Computed values

Sn₃VS₇Te (P3m1), fixed Sn₃ZrS₇Te cell by optB86b-vdW → electronic density of states near the Fermi level (within about 0.4 eV) 0.282 states/eV per atom, spin polarization ratio near the Fermi energy 60.04 %, maximum site-projected spin moment 1.421 μB
CdAl₃N (Pm3̄m) by HISS (remark: doubtful) → electronic density of states near the Fermi level (within about 0.2 eV) 0.283 states/eV per atom